At the DFT-PBE level, Si4Ge3Sn in P3m1 shows a N(E) within ~0.4 eV of E_F of 0.098 states/eV per atom.
At the DFT-PBEsol level, RuNiSi4 in C2/m shows a N(E) within ~0.4 eV of E_F of 0.261 states/eV per atom.
According to DFT-PBE, a Ge(Si) center (site 1 of 2) in PtPdSi2 in P21/m (with 12.5% germanium and -3% equibiaxial strain parallel to (010) in the ordered crystal's frame) has a N(E) within ~0.4 eV of E_F of 0.236 states/eV per atom.
At the DFT-r2SCAN level, NbWMo2Se8 in Pmm2 shows a N(E) within ~0.4 eV of E_F of 0.254 states/eV per atom.
According to DFT-r2SCAN, an Al(i)[0] center in BaFe2Al9 in P6/mmm (simulation box of 24 atoms) has a N(E) within ~0.4 eV of E_F of 0.420 states/eV per atom.
At the DFT-PBE level, a P(C) center in TiTaC2 in R-3m (1 of 14 replaced) shows a N(E) within ~0.4 eV of E_F of 0.319 states/eV per atom.
At the DFT-PBEsol level, a V(Au)[0] center in Y3Au2 in P4/mbm (simulation box of 30 atoms) shows a N(E) within ~0.4 eV of E_F of 1.128 states/eV per atom.
According to DFT-PBEsol, Zn substituting for Co in MnCoTe in F-43m (1 in 8) has a N(E) within ~0.4 eV of E_F of 0.390 states/eV per atom, a spin polarization near the Fermi level of 65.30 %, a net spin magnetic moment per cell of 35 Bohr magnetons and a maximum atom-resolved spin moment of 3.630 Bohr magnetons.
At the DFT-PBE level, a B(i)[0] center in Cu3Au-type Ag3Au (simulation box of 32 atoms) (remark: doubtful) shows a N(E) within ~0.4 eV of E_F of 0.279 states/eV per atom.
According to PBE+D3(BJ), a Zr(i)[0] center in BaZrTe6 in Amm2 (simulation box of 32 atoms) has a N(E) within ~0.4 eV of E_F of 0.375 states/eV per atom.
According to DFT-r2SCAN, YNi5 in P6/mmm has a N(E) within ~0.4 eV of E_F of 0.850 states/eV per atom, a spin polarization near the Fermi level of -49.12 % and a maximum atom-resolved spin moment of 0.447 Bohr magnetons.
According to MS2, a two-dimensional structure of ZrSeTe (biaxially strained in-plane by -2%) has a N(E) within ~0.4 eV of E_F of 0.245 states/eV per atom.
According to DFT-r2SCAN, a Ga(Au) center in InAuSb2 in P3m1 (1 of 9 replaced) has a N(E) within ~0.4 eV of E_F of 0.548 states/eV per atom.
According to DFT (LDA), a V(Sn)[0] center (next to 1 C) in Sn3CGe2 in P3m1 (simulation box of 24 atoms) (remark: doubtful) has a N(E) within ~0.4 eV of E_F of 0.331 states/eV per atom.
At the DFT (LDA) level, WSnSe4 in P-6m2 shows a N(E) within ~0.4 eV of E_F of 0.317 states/eV per atom.
At the DFT-PBE level, Pt2S2SeTe in Pm shows a N(E) within ~0.4 eV of E_F of 0.229 states/eV per atom.